Simulation summary

palladium chromium oxide (PdCr2O6) [Pnnm, no. 58] / r2SCAN+U / ΔH_f -1.51 eV/atom
Li-Sr-Pt-Al compound LiSr2Pt2Al [Ibam, no. 72] / r²SCAN / ΔH_f -0.82 eV/atom
Sr2ZnSbO6 [I4/m] / r²SCAN / ΔH_f -2.17 eV/atom
Th3Pt [Cmcm] / r²SCAN / ΔH_f -0.66 eV/atom
Hf-Cu-Ga compound Hf2Cu2Ga3 [C2/m, no. 12] / r²SCAN / ΔH_f -0.37 eV/atom
AcMgHgH [P4/nmm] / r²SCAN / ΔH_f -0.54 eV/atom
HfTi3As2P2 [P3m1, no. 156] / r²SCAN / ΔH_f -1.26 eV/atom
Zr3TiMn8 [P3m1] / r²SCAN / ΔH_f -0.15 eV/atom
dysprosium copper germanide (Dy2CuGe6) [Amm2, no. 38] / r²SCAN / ΔH_f -0.45 eV/atom
LaNiO3 [I4/mcm] / r2SCAN+U / ΔH_f -2.48 eV/atom
cadmium protactinium oxide (CdPa4O10) [I4/m, no. 87] / r²SCAN / ΔH_f -3.56 eV/atom
Nd4NI3Cl2 [C2/m, no. 12] / r2SCAN+rVV10 / ΔH_f -1.82 eV/atom
cesium lead fluoride (Cs2PbF4) [I4/mmm, no. 139] / r²SCAN / ΔH_f -2.74 eV/atom
lanthanum cobalt chloride (La6CoCl10) [P-1, no. 2] / r2SCAN+rVV10 / ΔH_f -2.28 eV/atom
Au(BF4)F [P4/n, no. 85] / r²SCAN / ΔH_f -2.12 eV/atom
Ag-Ga-Al compound Ag8Ga2Al3 [C2/m, no. 12] / r²SCAN / ΔH_f 0.03 eV/atom
La-Ir-Ag compound La3IrAg [Pnma, no. 62] / r²SCAN / ΔH_f -0.52 eV/atom
C14H19N3O3 [P21] / r2SCAN+rVV10 / ΔH_f -0.27 eV/atom
Mg-Mn-Pd-Pt compound MgMnPdPt [I-4m2, no. 119] / r²SCAN / ΔH_f -0.72 eV/atom
SbOF3 [P-1, no. 2] / r2SCAN+rVV10 / ΔH_f -2.15 eV/atom
MgInIO6 [P-31c] / r²SCAN / ΔH_f -1.32 eV/atom
thallium gallium fluoride (Tl2GaF8) [C2/m, no. 12] / r²SCAN / ΔH_f -2.28 eV/atom
barium vanadium nitride (BaVN2) [Cmce, no. 64] / r²SCAN / ΔH_f -1.29 eV/atom
KLiGeCl4 [P21/m] / r2SCAN+rVV10 / ΔH_f -1.65 eV/atom